Simulation summary

At the Boltzmann equation in PET-MAD, on a structure that the potential relaxed and DFT didn't level, Ga₂BaO₄ (space group Ama2, orthorhombic) (temperature: 300) shows a proportion of lattice thermal conductivity due to interband phonon tunnelling at 300 K (Boltzmann transport, machine-learned interatomic potential) of 22 %, a fraction of the scattering of heat-carrying phonons arising from four-phonon (4ph) processes at 300 K in a Boltzmann transport calculation with a machine learning interatomic potential (MLIP) of 13 % and a Λ at κ_cum/κL = 0.5 (MLP-based phonon BTE, 300 K) of 9.1 nm.
According to Boltzmann equation in PET-OMat, on a structure that the potential relaxed and DFT didn't, Cu₂SmKAs₂ (space group P3̄m1, trigonal) (temperature: 300) has a proportion of lattice thermal conductivity due to interband phonon tunnelling at 300 K (Boltzmann transport, machine-learned interatomic potential) of 2 %, a fraction of the scattering of heat-carrying phonons arising from four-phonon (4ph) processes at 300 K in a Boltzmann transport calculation with a machine learning interatomic potential (MLIP) of 10 % and a Λ at κ_cum/κL = 0.5 (MLP-based phonon BTE, 300 K) of 20.1 nm.
At the Boltzmann equation in PET-MAD, on a structure that the potential relaxed and DFT didn't level, HfCdO₃ (space group R3c, rhombohedral) (temperature: 300) shows a proportion of lattice thermal conductivity due to interband phonon tunnelling at 300 K (Boltzmann transport, machine-learned interatomic potential) of 7 %, a fraction of the scattering of heat-carrying phonons arising from four-phonon (4ph) processes at 300 K in a Boltzmann transport calculation with a machine learning interatomic potential (MLIP) of 16 % and a Λ at κ_cum/κL = 0.5 (MLP-based phonon BTE, 300 K) of 32.8 nm.
According to Boltzmann equation in PET-MAD, on a structure that the potential relaxed and DFT didn't, RhAsS (space group Pca2₁, orthorhombic) (temperature: 300) has a proportion of lattice thermal conductivity due to interband phonon tunnelling at 300 K (Boltzmann transport, machine-learned interatomic potential) of 0.0 %, a fraction of the scattering of heat-carrying phonons arising from four-phonon (4ph) processes at 300 K in a Boltzmann transport calculation with a machine learning interatomic potential (MLIP) of 2 % and a Λ at κ_cum/κL = 0.5 (MLP-based phonon BTE, 300 K) of 130.6 nm.